Calculated properties

cubic Y2O3, Co atom occupying an Y lattice site, Y site in a shell of 6 O, mean radius 2.28 Å, charge states -1 and -2 with net moments of 3 μB and 2 μB respectively, the -1 state being metastable by r2SCAN (remark: the host also self-traps holes; such energies were too low in their lab check) -> vertical optical emission energy, defect to valence band, charge -2 before capture 2.58 eV
wurtzite AlN [P63mc], Ta on Al's site, net spin 1 μB at charge +1 and 2 μB at charge 0 by DD-r2SCAN (remark: such values missed their lab check) -> vertical PL energy, conduction band electron captured by the defect at q = +1 1.34 eV, vertical electron photoionization energy of the defect in charge state 0 2.97 eV, vertical optical emission energy, defect to valence band, charge 0 before capture 3.68 eV, vertical photoionisation energy for hole release from charge state +1 5.31 eV
diamond cubic Si [Fd-3m], Pt on Si's site next to Sb on Si's site, net spin 0 μB at charge +1 and 1 μB at charge 0 by HISS (remark: such values missed their lab check) -> vertical PL energy, conduction band electron captured by the defect at q = +1 0.58 eV, vertical electron photoionization energy of the defect in charge state 0 0.90 eV, vertical optical emission energy, defect to valence band, charge 0 before capture 0.52 eV, vertical photoionisation energy for hole release from charge state +1 0.84 eV
HfZrO4 [Pc, monoclinic], N interstitial, net spin moment: 1 μB for charge 0, 0 μB for charge -1 by DD-r2SCAN (remark: such values missed their lab check) -> vertical PL energy, conduction band electron captured by the defect at q = 0 1.53 eV, vertical electron photoionization energy of the defect in charge state -1 5.08 eV
4H-SiC [P63mc, hexagonal], C-site vacancy paired with a Sc atom occupying a Si lattice site, hexagonal C site plus cubic (k) Si site, M(q = 0) = 1 μ_B, M(q = -1) = 0 μ_B by DD-r2SCAN (remark: the spin is unsure; a lower electronic state was found; such values missed their lab check) -> vertical PL energy, conduction band electron captured by the defect at q = 0 0.85 eV, vertical electron photoionization energy of the defect in charge state -1 1.71 eV, vertical optical emission energy, defect to valence band, charge -1 before capture 1.79 eV, vertical photoionisation energy for hole release from charge state 0 2.66 eV
beta-Ga2O3, K atom occupying a Ga lattice site, 6-fold O-coordinated Ga site, mean distance 2.00 Å, total magnetic moment 1 μB for q = -1 and 0 μB for q = -2 by DD-r2SCAN (remark: one charge is never the lowest (negative U); such values missed their lab check) -> vertical PL energy, conduction band electron captured by the defect at q = -1 1.78 eV, vertical electron photoionization energy of the defect in charge state -2 4.40 eV
β-Si3N4, H interstitial paired with a N-site vacancy, N site in a shell of 3 Si, mean radius 1.74 Å, charge states 0 and -1 with net moments of 0 μB and 1 μB respectively, the 0 state being metastable by r2SCAN (remark: one charge is never the lowest (negative U); such energies were too low in their lab check) -> vertical PL energy, conduction band electron captured by the defect at q = 0 0.42 eV, vertical electron photoionization energy of the defect in charge state -1 3.21 eV, vertical optical emission energy, defect to valence band, charge -1 before capture 1.78 eV, vertical photoionisation energy for hole release from charge state 0 4.57 eV
monoclinic HfO2 [P21/c, monoclinic], oxygen divacancy, on O bonded to 4 Hf at 2.20 Å on average and O bonded to 3 Hf at 2.08 Å on average, magnetization 1 μB per cell at charge +1 and 0 μB per cell at charge 0 by HISS (remark: such values missed their lab check) -> vertical PL energy, conduction band electron captured by the defect at q = +1 0.97 eV, vertical electron photoionization energy of the defect in charge state 0 2.61 eV
baddeleyite (ZrO2), Tc atom occupying a Zr lattice site, net spin moment: 2 μB for charge -1, 1 μB for charge -2 by r2SCAN (remark: the spin is unsure; the host also self-traps holes; such energies were too low in their lab check) -> vertical optical emission energy, defect to valence band, charge -2 before capture 3.28 eV
alpha-quartz SiO2, H interstitial paired with a P atom occupying a Si lattice site, total magnetic moment 1 μB for q = +1 and 0 μB for q = 0, metastable configuration at q = 0 by r2SCAN (remark: it has rearranged away from the named sites; one charge is never the lowest (negative U); such energies were too low in their lab check) -> vertical PL energy, conduction band electron captured by the defect at q = +1 2.65 eV, vertical electron photoionization energy of the defect in charge state 0 6.30 eV, vertical optical emission energy, defect to valence band, charge 0 before capture 0.31 eV, vertical photoionisation energy for hole release from charge state +1 3.96 eV